DFT results

tetragonal Hf2AuBe2 (space group I4/mmm, No. 139) by r2SCAN meta-GGA (remark: the magnetic order is undecided) => maximum local magnetic moment 0.46 μB, spontaneous magnetization 0.28 T, magnitude of the spin polarisation of the Fermi-level density of states 13 %, ferromagnetic stabilization energy relative to the lowest competing magnetic order 0.0 meV per magnetic atom